Simulation summary

formula, symmetry, case, theory, remark, result
Sc2Se3, Fddd, -, HSE, -, volume per atom 24.2 A^3/atom
HfSb2(101) surface, I4/mcm, thickness t = 4.5 Å, r2SCAN+SOC, -, N(E) within ~0.2 eV of EF 0.678 states/eV per atom
Y8Si5As, I-4, -, LDA, -, N(E) within ~0.4 eV of EF 0.600 states/eV per atom
BiScZrLa2Sb, Imm2, -, SG4, -, "N(E) within ~0.4 eV of EF 1.342 states/eV per atom; E_mix (ref. La2Sc2BiSb and La2Zr2BiSb, both I4mm) 28.62 meV atom⁻¹"
Ba2PdAu6Si, R-3m, -, GGA-PBEsol, -, second-order elastic constant C33 105.2 GPa; second-order elastic constant C44 24.08 GPa; νH 0.383; longitudinal wave velocity of the polycrystalline aggregate 3.162 km s⁻¹; transverse elastic wave velocity in the polycrystal 1.376 km s⁻¹; θD from elastic constants 161.7 K
MnSbS2Cl(010) surface, Pnma, thickness t = 7.5 Å, r2SCAN+rVV10, not the ground state, conduction band minimum below the vacuum level 3.98 eV
In8N3P2As3, Pm, "P-site S (SP) (site 2 of 2), site fraction 1/4", GGA-PBEsol, -, energy of substitution -1.13 eV
Pd2SnSe3, P-3m1, -, PET-OMat-S (machine-learned potential), -, volume per atom 21.9 A^3/atom